According to r²SCAN, Mg₃ZrCu₄ (space group R3̄m, No. 166) has an average Mg Bader charge of 1.56 e, an average Zr Bader charge of 1.35 e and an average Cu Bader charge of -1.50 e.
At the r²SCAN level, BiTiTeO₆ (space group P3̄1c, No. 163) shows an average Bi Bader charge of 2.09 e, an average Ti Bader charge of 2.28 e, an average Te Bader charge of 2.95 e and an average O Bader charge of -1.22 e.
According to r²SCAN, Y₂MgZrO₆ (space group P2₁/c, No. 14) has an average Y Bader charge of 2.22 e, an average Mg Bader charge of 1.76 e, an average Zr Bader charge of 2.60 e and an average O Bader charge of -1.47 e.
According to r²SCAN, Li₂BaPH (space group Cmcm, No. 63) has an average Li Bader charge of 0.86 e, an average Ba Bader charge of 1.31 e, an average P Bader charge of -2.23 e and an average H Bader charge of -0.79 e.